DFT results

1. reaction of adsorbed NH3 with adsorbed Br to give adsorbed NH2 and adsorbed HBr on Mo(321) pre-covered with 6.3 Br atoms per nm², 1.11 nm² cell: RPBE//rev-vdW-DF2 (remark: the layer rearranges into a higher form than its reference, and a lower one may exist) activation barrier from the separately adsorbed reactants 1.73 eV
2. Zr diffusion along the Σ3(112)[1-10] symmetric tilt GB in fcc Cu: DFT-PBEsol (remark: the same calculation in r2SCAN missed its lab check) segregation energy from its most stable site in bulk Cu (negative if bound) -0.65 eV
3. AlH2F(a) → AlHF(a) + H(a) on RuAl(110)-Al/Ru: rev-vdW-DF2 Al-H distance in the transition state (breaking bond) 2.44 Å, magnitude of the transition state's imaginary frequency (rigid slab) 375 cm-1, net Bader charge on the adsorbate in the transition state 0.58 e, zero-point correction to the forward barrier -0.04 eV
4. ζ-diniobium pentoxide, cobalt-for-niobium substitution (Co_Nb): DFT-HSE06 (remark: this method missed its lab check on levels) zero phonon line (hole capture at charge -3) 2.27 eV, relaxation energy (hole capture at charge -3) 0.86 eV, mean phonon energy (hole capture at charge -3) 83 meV, lower bound on the Huang Rhys factor (hole capture at charge -3) 10.4, classical barrier to nonradiative capture (hole capture at charge -3) 0.58 eV, emission peak if radiative (hole capture at charge -3) 1.41 eV